Calculated properties

| Crystal | Space group | Case | Functional | Strain along the (110) plane normal [%] |
|---|---|---|---|---|
| GaPtTi4 | I422 | (110) in-plane biaxial strain of +2.4% | r²SCAN | -3.511 |
| InSnO4 | I-4m2 | (110) in-plane biaxial strain of -2.4% | r²SCAN | 3.282 |
| Cu2SiSe4 | I-42m | (110) in-plane biaxial strain of +0.8% | r²SCAN | -0.811 |
| V2Pt3Zn | P4/mmm | -0.8% biaxial strain in the (110) plane | r²SCAN | 0.862 |